{"compound": "CaMg4Ir", "space_group": "Cmcm, no. 63", "system": "(021)-oriented surface", "method": "r2SCAN meta-GGA", "work function [eV]": 2.9}
{"compound": "Mg5OS4", "space_group": "I-4m2, no. 119", "method": "r2SCAN meta-GGA", "lattice thermal conductivity in its best direction at 300 K by the Boltzmann equation in r2SCAN [W/(m K)]": 11.40}
{"compound": "CaBi2Te4", "space_group": "R-3m", "method": "r2SCAN meta-GGA", "bulk modulus [GPa]": 22}
{"compound": "ordered Mg0.25Zn0.75O", "space_group": "Pmn21, no. 31", "system": "temperature: 300, grain: 20", "method": "Boltzmann equation in r2SCAN", "mean lattice thermal conductivity at 300 K by the Boltzmann equation in r2SCAN [W/(m K)]": 27.21, "lattice thermal conductivity in its worst direction at 300 K by the Boltzmann equation in r2SCAN [W/(m K)]": 25.33, "ratio of the best direction's lattice thermal conductivity to the worst's at 300 K by the Boltzmann equation in r2SCAN": 1.20, "mean width of the phonons, as a share of their frequency, at 300 K by the Boltzmann equation in r2SCAN [%]": 1.02, "share of the lattice thermal conductivity that is tunnelling between modes at 300 K by the Boltzmann equation in r2SCAN [%]": 1.01, "mean lattice thermal conductivity in r2SCAN at 300 K in grains of 20 nm [W/(m K)]": 5.88}
{"compound": "K3BS3", "space_group": "P21/c, no. 14", "method": "HSE06 hybrid DFT", "formation energy [eV/atom]": -1.1}
{"compound": "Ba3Ca2Si2N6", "space_group": "C2/c, no. 15", "method": "HSE06 hybrid DFT", "volume [Å³/atom]": 17}
{"compound": "β-MgPd3", "space_group": "Pm-3m", "method": "r2SCAN meta-GGA", "shear modulus [GPa]": 41, "Young's modulus [GPa]": 113}
{"compound": "Sr3Hg2", "space_group": "P4/mbm, no. 127", "system": "(001)-oriented surface", "method": "r2SCAN meta-GGA", "surface energy [J/m2]": 0.5}